First-principles data

According to r2SCAN, Co5Sb5Ta4 in I-4 has an average QTAIM atomic volume of Ta of 15.2 Å^3, an average QTAIM atomic volume of Co of 14.8 Å^3 and an average QTAIM atomic volume of Sb of 23.8 Å^3.
According to r2SCAN, Au2In5Sr in Immm has an average QTAIM atomic volume of Sr of 21.3 Å^3, an average QTAIM atomic volume of Au of 28.3 Å^3 and an average QTAIM atomic volume of In of 24.1 Å^3.